DFT results

formula	symmetry	method	remark	result
PdTa2Ge2	C2/m, no. 12	MACE-MPA-0 (machine-learned potential)	-	E_form -0.25 eV/atom
CoRuNi4Zn2C2	I4/mmm, no. 139	GGA-PBEsol	-	bulk modulus B0 234 GPa
Zr4AuC2As	P-6m2, no. 187	GGA-PBEsol	-	E_form -0.91 eV/atom
LaPd6As	P4/mmm, no. 123	MACE-MPA-0 (machine-learned potential)	without LO-TO splitting	highest-frequency Γ mode without LO–TO splitting 164 cm-1